Calculated properties

| formula | system | method | remark | result |
|---|---|---|---|---|
| amorphous gallium zinc oxide with an atomic Ga:Zn ratio of 2:1 | O atom (bonded to 1 Ga and 2 Zn; 3.26 Å from the defect) at an O vacancy holding one H (charge +1; as H on metal; the missing O was bonded to 3 Ga; nearest metals Ga at 1.6 Å, Ga at 2.7 Å, Ga at 3.2 Å, Ga at 3.4 Å and Zn at 3.4 Å) | LAK on r2SCAN geometries | such values missed their lab check; a learned potential made the glass | ¹⁷O quadrupolar coupling constant C_Q 3.99 MHz |
| amorphous gallium zinc oxide with an atomic Ga:Zn ratio of 5:1 | O atom (bonded to 4 Ga at 1.88 to 2.14 Å), defect-free quenched configuration #7 | LAK on r2SCAN geometries | such values missed their lab check; a learned potential made the glass | ¹⁷O quadrupolar coupling constant C_Q -1.73 MHz |
| non-crystalline In–Ga–Zn oxide with [In]:[Ga]:[Zn] = 3:2:1 | O atom (bonded to 1 In and 2 Ga; 3.16 Å from the defect) at an O vacancy (charge +2; the missing O was bonded to 1 In and 2 Ga; nearest metals In at 2.2 Å, Ga at 2.4 Å, Ga at 3.2 Å, In at 3.7 Å and Ga at 3.8 Å) | r2SCAN meta-GGA | such values missed their lab check; a learned potential made the glass | ¹⁷O quadrupolar coupling constant C_Q 3.79 MHz; asymmetry parameter of the nuclear quadrupole interaction 0.45 |